Computed values

Calculations on trigonal Te (P3221) (+1.6% biaxial strain in the (0001) plane) with r²SCAN+D3(BJ) yield a unit-cell parameter a of 4.536 Å, a c of 5.881 Å, a ρ of 6.064 g cm⁻³, an average nearest-neighbor distance of 2.842 Å, a distance from tellurium to the closest atom in its first coordination shell of 2.842 Å and a longest Te bond length in the first coordination shell of 2.842 Å. In the lab, unstrained Te (A8, hexagonal, P3121) shows a = 4.457, c = 5.927 Å (298 K). In the lab, unstrained Te (hexagonal-rhombohedral, metallic, P3121) shows a density of 6.24 g/cm³.